First-principles data

| compound | space group | system | method | remark | result |
|---|---|---|---|---|---|
| elemental silicon | Fd-3m, No. 227 | substitutional Re on the Si site at the 90° Shockley partial dislocation, Burgers vector 1/6⟨112⟩, line along ⟨110⟩, glide plane (111), core structure: glide set, with the single-period reconstruction, one defect per 15.4 Å of line | r2SCAN meta-GGA | this method missed its lab check | binding energy to the dislocation (positive if they attract, Fermi level 0.08 eV above the valence band) 1.24 eV; binding energy to the dislocation (positive if they attract, Fermi level 0.59 eV above the valence band) 1.09 eV |
| carborundum | F-43m, No. 216 | Si vacancy at the C-type core of the pure-edge Lomer dislocation, Burgers vector 1/2⟨110⟩, line along ⟨110⟩, glide plane (001), core structure: 5/7 ring, one defect per 12.3 Å of line | HSE06 on r2SCAN geometries | the same calculation in r2SCAN missed its lab check in Si; the crystal between the cell's cores is strongly sheared; a neighbour fills the vacancy at the core or in the bulk | binding energy to the dislocation (positive if they attract, Fermi level 0.34 eV above the valence band) 1.83 eV; binding energy to the dislocation (positive if they attract, Fermi level 2.18 eV above the valence band) 3.63 eV |
| germanium | Fd-3m, No. 227 | S replacing Ge at the 90° Lomer dislocation, Burgers vector 1/2⟨110⟩, line along ⟨110⟩, glide plane (001), core structure: 5/7 ring, one defect per 16.1 Å of line | r2SCAN meta-GGA | this method missed its lab check in Si; may be much too strong, as the cell's other dislocations add to the shear; the crystal between the cell's cores is strongly sheared | binding energy to the dislocation (positive if they attract, charge 0) 1.39 eV |